First-principles data

α-cristobalite SiO2(101) slab bearing 4.9 single silanols (≡Si-OH) per square nanometer of surface, band of the bend of OH bonded to Hf and Si (one mode per cell) at the reacting site before the step O-HfCl3* + O → O-HfOCl2* + Cl (earlier: HfCl4 binds at O-H and loses Cl as HCl), 1.6 nm² cell by r²SCAN+rVV10 (remark: such values missed their lab check in r2SCAN+rVV10) => harmonic wavenumber 1136 cm^-1, harmonic wavenumber with deuterium substituted for hydrogen 870 cm^-1